DFT results

CsKS [P4₂/mmc] by GGA-PBEsol -> lowest optical phonon at the zone centre (negative if imaginary) 47.54 cm⁻¹, mean electronic relative permittivity 3.460, long-wavelength refractive index (mean over directions) 1.860
BaSrIn [F4̄3m] by HISS -> lowest optical phonon at the zone centre (negative if imaginary) 88.34 cm⁻¹
L12 VRh₃, +1.5% uniaxial strain along [111] by GGA-PBEsol -> lowest optical phonon at the zone centre (negative if imaginary) 104.2 cm⁻¹
Rb2PdF5 [P4/mmm], at 2.5 GPa by GGA-PBEsol -> lowest optical phonon at the zone centre (negative if imaginary) 66.88 cm⁻¹
Ba₂Sc₂AsP [Imma] by GGA-PBEsol -> lowest optical phonon at the zone centre (negative if imaginary) 51.34 cm⁻¹
NbFe₄Pd [F4̄3m] by GGA-PBEsol -> lowest optical phonon at the zone centre (negative if imaginary) 159.5 cm⁻¹
RbIrS₂ [P3̄m1], on the lattice of KIrS2 by GGA-PBEsol -> lowest optical phonon at the zone centre (negative if imaginary) 81.40 cm⁻¹, mean electronic relative permittivity 8.959, long-wavelength refractive index (mean over directions) 2.993
GeSi₄ [I4̄m2], at 0.5 GPa by GGA-PBEsol -> lowest optical phonon at the zone centre (negative if imaginary) 81.39 cm⁻¹
VSe₂ [R3m], at 4 GPa by r2SCAN+D3(BJ) -> lowest optical phonon at the zone centre (negative if imaginary) 139.1 cm⁻¹
HfMoS₃Te [P3m1], +0.8% biaxial strain in the (0001) plane by r2SCAN+rVV10 -> lowest optical phonon at the zone centre (negative if imaginary) 23.33 cm⁻¹
Cd₃ZnSe₄ [R3m] by GGA-PBEsol -> lowest optical phonon at the zone centre (negative if imaginary) 28.21 cm⁻¹
A15 V₃Sn by CHGNet 0.3.0 (machine-learned potential) -> lowest optical phonon at the zone centre (negative if imaginary) 87.04 cm⁻¹